a-HfO2 slab with 6.7 surface OH per nm², inhibitor layer of (tert-butyl)(dimethylamino)dimethylsilane (bound by SiMe2(tBu)(NMe2) + H* → SiC6H15* + C2H7N), in-plane cell area 1.19 nm²; HSE06-D3(BJ)//r²SCAN+rVV10 (remark: r2SCAN+rVV10 missed its lab check on layers' densities and losses; one patch of a glass that a learned potential made; this layer may not form); θ_sat, until sites run out or further molecules gain over 0.5 eV less than the first: 1.7 molecules per nm²
alpha-quartz SiO2 (space group P3_221, no. 154), interstitial K atom, ground-state configuration along the migration path; DFT-PBEsol (remark: depends on the cell's size; not checked against measurements); V_rel (q = +1, EF = VBM): 32.9 Å^3; relaxation volume for q = +1, EF at the CBM: 45.4 Å^3
Ru(0001), with a quarter layer of O in hcp hollows (2×2), B atom (bonded to 3 C, and to O of the surface) of intact adsorbed BMe3, coverage 0.99 per nm²; PBEsol ΔSCF on r²SCAN+rVV10 geometries (remark: not checked against measurements); core-level B 1s binding-energy shift (relative to B bonded to 3 C in gaseous BMe3, after adding the adsorbate-free surface's work function): -2.50 eV
InGaZnO4 (space group P2/m), vacancy of Ga next to a vacancy of O, with its cations ordered, on the O site with 2 Ga + 2 Zn neighbours at a mean 1.99 Å, net spin 2 μB at charge +1 and 1 μB at charge 0; DD-r²SCAN (remark: one charge is never the lowest (negative U); such values missed their lab check); reorganization energy in charge state +1, from the optimized geometry of charge state 0: 1.08 eV; Huang–Rhys factor on the q = +1 potential energy surface, starting from the q = 0 structure: 36; effective phonon energy ħΩ in charge state +1, along the +1/0 configuration coordinate: 25 meV; reorganization energy in charge state 0, from the optimized geometry of charge state +1: 1.35 eV; Huang–Rhys factor on the q = 0 potential energy surface, starting from the q = +1 structure: 41; effective phonon energy ħΩ in charge state 0, along the +1/0 configuration coordinate: 29 meV
otherwise H-covered Si(110), reaction SiH3CH3(g) → SiH3* + CH3* (dissociative adsorption) at two top atoms that surface each other across a trough (bare Si and bare Si), 1.25 nm² cell; r²SCAN+rVV10 (remark: this method missed its lab check on barriers); Ea from the adsorbed state: 0.63 eV; energy of the transition state above the separated reactants: 0.39 eV; activation energy of the reverse reaction: 2.60 eV; overall kinetic barrier (largest cumulative energy climb between any state and a later one): 0.63 eV
amorphous Si3N4 (NH2: 4.3 nm⁻², NH: 4.3 nm⁻²), O atom (bonded to N and Si of the surface) of adsorbed atomic O, at a coverage of 0.86/nm²; r²SCAN+rVV10 (remark: one small patch, and a learned potential made the glass; the surface is metastable, as it has a lower form; a bond of the surface opens); distance from adsorbate O to the bonded surface N atom: 1.48 angstrom; distance from adsorbate O to the bonded surface Si atom: 1.67 angstrom; vertical offset Δz from the highest non-H atom of the pre-adsorption surface: -0.6 angstrom
Si3N4/Al0.25Ga0.75N (polar faces), N atom (bonded to 2 Al at 1.89 to 1.92 Å and 2 Ga at 1.94 to 1.96 Å; 1.9 Å from the defect's centre; 1.3 Å into the Al0.25Ga0.75N from the interface at the metal face (0001) of Al0.25Ga0.75N) at an Al dangling bond (backed by three N) (charge 0; spin moment 1 μB; 0.7 Å into the Al0.25Ga0.75N from the interface at the metal face (0001) of Al0.25Ga0.75N) in a stack; r²SCAN ΔSCF on HSE06 geometries (remark: atoms' shifts narrowly missed their lab check; one small model of the interface; the mean of any spin-split line); N 1s core-level shift (CLS) referenced to the same atom in the defect-free cell: -0.03 eV
bare Mo(110), O atom (in OH; bonded to H, and to 3 Mo of the surface; one of 2 alike) of reacted H2O2 (split into 2 × OH (on Mo)), coverage 0.89 per nm²; r²SCAN ΔSCF on r²SCAN+rVV10 geometries (remark: not checked against measurements; other products may be lower); O 1s core-level shift relative to O bonded to H and O in gas-phase H2O2 (adsorbate-free surface's work function added): -3.86 eV; initial-state part of the O 1s shift (relative to O bonded to H and O in gaseous H2O2, after adding the adsorbate-free surface's work function): 0.47 eV; final-state (screening) part of the O 1s shift (relative to O bonded to H and O in gaseous H2O2, after adding the adsorbate-free surface's work function): -4.33 eV
amorphous In-Ga-Zn-O (In:Ga:Zn = 2:1:3), O atom (bonded to 1 In and 2 Ga; 3.24 Å from the defect) at interstitial H (charge -1; as H on metal; nearest metals In at 1.7 Å, Ga at 2.6 Å, Zn at 2.7 Å, Ga at 2.8 Å and Zn at 3.1 Å); LAK on r²SCAN geometries (remark: such values missed their lab check; a learned potential made the glass; usually not the lowest form at this charge; includes a lasting rearrangement of the glass); ¹⁷O quadrupole coupling C_Q (eQV_zz/h): 4.40 MHz
the reaction Al(CH3CH(CH2)CH3)Cl* → Al(CH3CH(CH2)CH3)* + Cl* on Al-terminated Al3Ti(110); rev-vdW-DF2; transition-state Al–Cl bond length for the bond being broken: 3.29 angstrom; TS imaginary mode frequency with a frozen slab (absolute value): 48 cm^-1; net atomic Bader charges summed over the adsorbate in the transition state: -0.84 e; zero-point energy contribution to the forward activation barrier: 0.00 eV
gaseous FeI2, name: iron diiodide; ωB97M-V without VV10//ωB97X-D3(BJ); permanent dipole moment: 0.00 D
gaseous Nb(NtBu)Br2, name: dibromo(tert-butylimido)niobium; ωB97M-V//ωB97X-D3(BJ); Nb 4d character of the excess-electron orbital in the relaxed anion: 83 %; Br 4p character of the excess-electron orbital in the relaxed anion: 13 %; rms radius of the added electron's orbital at the anion equilibrium geometry: 1.5 angstrom
gas-phase reaction SiCl2(CH3)2 → SiCl2CH3 + CH3; a collision-limit estimate on CCSD(T)//PBE0-D3(BJ) with Lindemann falloff (remark: not checked against measurements); common logarithm of an upper bound to k in s⁻¹ at 300 °C, N2 bath gas at 100 Pa: -16.6
gas-phase reaction In(NHtBu)3 → In(NHtBu)2 + NHtBu; r²SCAN-D4//PBE0-D3(BJ) (remark: not checked against measurements); bond-breaking enthalpy at 298 K: 237.4 kJ mol⁻¹
dissociation of HCN* into CH* and N* on the Si-terminated HfSi(210) surface (lattice parameters b < c < a); rev-vdW-DF2 (remark: not checked against measurements); energy of reaction with all species adsorbed separately: -0.86 eV